- IrPb in R3̄m: PBEsol (remark: without LO-TO splitting) top zone-centre optical mode 150 cm^-1
- TiTaNi2Al4 in Pmm2: EAM (force field) (remark: doubtful: it relaxed to a cell whose proportions differ from the given one's by over 8%; without LO-TO splitting) top zone-centre optical mode 309 cm^-1
- WC-type TaN: PET-OMAD-S (machine-learned potential) (remark: without LO-TO splitting) top zone-centre optical mode 534 cm^-1
- Sc₃Y₂AlN₆ in Cm: SevenNet-l3i5+D3(BJ) (machine-learned potential) (remark: without LO-TO splitting) top zone-centre optical mode 678 cm^-1
- MgZn in P6̄m2, under biaxial strain of +1.5% in the (0001) plane: r²SCAN (remark: without LO-TO splitting) top zone-centre optical mode 259 cm^-1
- Hf₃CN₂ in C2/m: PET-OMAD-S (machine-learned potential) (remark: without LO-TO splitting) top zone-centre optical mode 635 cm^-1
- ScZnAlO₄ in R3m: MACE-MPA-0 (machine-learned potential) (remark: without LO-TO splitting) top zone-centre optical mode 727 cm^-1
- BiTaSe₄ in C2/c: PET-MAD-S 1.6 (machine-learned potential) (remark: doubtful: it relaxed to a cell whose proportions differ from the given one's by over 8%; without LO-TO splitting) top zone-centre optical mode 251 cm^-1
- AsSbSeTe₂ in R3m: PBE+D3(BJ) (remark: without LO-TO splitting) top zone-centre optical mode 199 cm^-1
- Li3As in P6/mmm: LDA (remark: without LO-TO splitting) top zone-centre optical mode 511 cm^-1
- hcp Li in P63/mmc, -2% uniaxial strain along [11-20]: PET-MAD-S 1.6 (machine-learned potential) (remark: without LO-TO splitting) top zone-centre optical mode 308 cm^-1
- Pb₂Hg₃Zn₃S₈ in P3m1: PET-OMAD-S (machine-learned potential) (remark: without LO-TO splitting) top zone-centre optical mode 321 cm^-1
- MgAl₃B₈ in Pmmm: r²SCAN (remark: without LO-TO splitting) top zone-centre optical mode 975 cm^-1
- B1 NbC, 3 GPa: RPBE (remark: without LO-TO splitting) top zone-centre optical mode 522 cm^-1; vs expt.: NbC (Fm-3m) at ambient pressure: zone-centre TO phonon 17 THz (zone-centre optical mode, TO and LO not distinguished)
- beta-Mg₃As₂, under biaxial strain of +1% in the (101̄0) plane: PBEsol (remark: without LO-TO splitting) top zone-centre optical mode 284 cm^-1
- CdMn₂O₄ in Fddd: MACE-MPA-0 (machine-learned potential) (remark: doubtful; without LO-TO splitting) top zone-centre optical mode 605 cm^-1
- MgHf₂Nb in Pmm2: PET-OMAD-S (machine-learned potential) (remark: without LO-TO splitting) top zone-centre optical mode 277 cm^-1
- Ag3Cu2NiAl2 in Amm2: PET-OMat-S (machine-learned potential) (remark: without LO-TO splitting) top zone-centre optical mode 270 cm^-1
- CoB in Cmcm: PET-OMat-S (machine-learned potential) (remark: without LO-TO splitting) top zone-centre optical mode 679 cm^-1
- ferroelectric LiTaO₃ in R3c, under biaxial strain of +2.25% in the (0001) plane: PBEsol (remark: without LO-TO splitting) top zone-centre optical mode 899 cm^-1
- Pb₂ZrTiO₆ in P4mm, under biaxial strain of -2.4% in the (001) plane: PBEsol (remark: without LO-TO splitting) top zone-centre optical mode 803 cm^-1
- Al₃NP₂ in P3m1, (0001) in-plane biaxial strain of +3%, no out-of-plane cell relaxation: SevenNet-l3i5+D3(BJ) (machine-learned potential) (remark: without LO-TO splitting) top zone-centre optical mode 626 cm^-1
- Ag₂TaNbO₆ in R3: SevenNet-l3i5 (machine-learned potential) (remark: without LO-TO splitting) top zone-centre optical mode 871 cm^-1
- CdSnN₂ in R3m: PET-OMAD-S (machine-learned potential) (remark: without LO-TO splitting) top zone-centre optical mode 648 cm^-1